First-principles data

Pt3AgAu (space group Cm), Cm order
functional: r2SCAN meta-GGA
unit cell dimension a: 4.850 Å
b: 8.397 Å
lattice parameter c: 11.91 Å
mass per unit volume: 18.46 g cm⁻³
mean nearest-neighbour (NN) spacing: 2.794 Å
lattice parameter β (conventional cell): 97.87 °

ZrNbSiGe (space group Pmmm)
functional: MACE-MPA-0 (machine-learned potential)
lowest zone-center optical phonon frequency (negative if imaginary): -60.77 cm⁻¹